Computed values

1. N on O's site near the interface of amorphous HfO2 on amorphous In3GaZn2O8, 6.4 Å into the amorphous In3GaZn2O8 from interface 1: HISS (remark: one site in one model; shallow levels aren't counted; includes a wider rearrangement of the stack; a more oxidized form may be more stable; its depth differs with its charge) stable charge state at the a-In3GaZn2O8 VBM 5 e